DFT results

DD-PBE0 on HSE06 geometries predicts that a substitutional Bi dopant (BiSi) in diamond cubic Si (charge 0, spin 1/2, about Td symmetry, nucleus: Si with 4 Si at 2.35 to 2.36 Å, 5.78 Å from the atom with the most spin, mean of 12 alike) (remark: the cell is far too small for this state; the isotropic part lacks core polarization) has an isotropic HFCC of ²⁹Si of -19.3 MHz and a ²⁹Si anisotropic hyperfine parameter b (with A∥ = a + 2b) of -0.13 MHz.
PBEsol on HSE06 geometries predicts that N on C's site next to Ti on Si's site in 4H-SiC in P63mc (4H polytype, charge 0, spin 1/2, on the hexagonal site of C and the quasi-cubic site of Si, about Cs symmetry, nucleus: Si with 1 N at 1.83 Å and 3 C at 1.86 to 1.89 Å, 3.0 Å from the atom with the most spin) (remark: the isotropic part lacks core polarization) has an isotropic HFCC of ²⁹Si of -28.3 MHz and a ²⁹Si anisotropic hyperfine parameter b (with A∥ = a + 2b) of -0.18 MHz.